## tetragonal Ba4Ag2Zn [I4/mmm]
r²SCAN results
CIELAB lightness: 66
CIELAB a* (+ red, − green): -2
CIELAB b*: -5
C* value in CIELAB color space: 5

## SrAu2In2 [Pnma]
r²SCAN results
Re εr at 633 nm wavelength: -13
ε2 at 633 nm: 13

## tetragonal Ba2Au4InSn3 [P-4m2]
r²SCAN results
CIELAB lightness: 79
CIELAB a* (+ red, − green): 3
CIELAB b*: 4
C* value in CIELAB color space: 5

## hexagonal Sc2N [P63mc]
r²SCAN results
imaginary part of the dielectric constant due to interband transitions at 0.5 eV: 42
imaginary part of the dielectric constant due to interband transitions at 0.75 eV: 25
imaginary part of the dielectric constant due to interband transitions at 1 eV: 24
imaginary part of the dielectric constant due to interband transitions at 1.25 eV: 23
imaginary part of the dielectric constant due to interband transitions at 1.5 eV: 14
imaginary part of the dielectric constant due to interband transitions at 2 eV: 5.1

## Ca2Cu3AlSi4 [P-4m2]
r²SCAN results
mean ε2 over 800–2500 nm (interband only, no Drude term): 16

## V2MoRu5 [Fmm2]
r²SCAN results
dNN(V–Ru): 2.47 Å
dNN(Mo–Ru): 2.57 Å
Ru–Ru nearest-neighbor distance: 2.65 Å

## monoclinic LuPS4 [P21/c]
r²SCAN+rVV10 shifted to the HSE06 gap results
threshold energy for direct absorption of 1 per micrometer: 3.54 eV
calculated absorption onset energy minus bandgap: 0.41 eV
threshold energy for direct absorption of 10 per micrometer: 4.21 eV
direct-transition absorption coefficient α(589 nm): 0.00 per μm
photovoltaic efficiency limit of a 0.5 μm film from direct optical transitions: 1.5 %

## tetragonal Ba2AgTeO6 [I4/m]
r²SCAN results
TCW: -47 K

## Ba4HoPt3O12 [C2/m]
r²SCAN results
net spin magnetisation M_spin of the non-4f electrons with SOC: 0.62 μB per formula unit

## monoclinic C3H4N4 [P21/c]
r²SCAN+rVV10 results
effective mass mn* for electrons 5° away from [10−1]: 3.0 m_e
me*[010]: 5.0 m_e
effective mass mn* for electrons 17° away from [101]: 9.8 m_e

## tetragonal RbBa2Nb3O10 [P4/mmm]
r²SCAN with spin–orbit coupling results
SOC-induced valence-band spin splitting: 0.00 meV
spin-splitting coefficient αVB: 0.00 eV Å
conduction-band spin splitting: 0.00 meV
spin-splitting coefficient α for conduction electrons: 0.00 eV Å

## CuAu-type NiPt
r²SCAN results
electron occupation of the 3d subshell per nickel atom: 8.7
Ni 3d-band center vs. EF (occupied states): -2.05 eV
electron occupation of the 5d subshell per platinum atom: 9.0
Pt 5d-band center vs. EF (occupied states): -3.71 eV

## monoclinic C2H2N8O3Pb [C2/c]
r²SCAN+rVV10 results
bulk modulus K: 49 GPa

## monoclinic Tl2UBr2Cl4 [C2/m]
r²SCAN+U results
me* (DOS): 18 m_e
conduction-band effective DOS at room temperature: 1.9e+21 cm⁻³
energy separation to the next conduction band of the same spin: 0.36 eV
energy separation to the opposite-spin conduction band minimum: 0.95 eV
hole eff. mass: 8.4 m_e
density of states effective mass of holes: 5.6 m_e

## orthorhombic TiIr2Al8 [Immm]
r²SCAN results
DOS at the Fermi level (SOC included): 0.26 per eV per atom
binding energy per atom relative to free atoms (SOC included): 4.84 eV/atom

## tetragonal LaNbPO [P4/nmm]
r²SCAN results
bulk modulus K: 100 GPa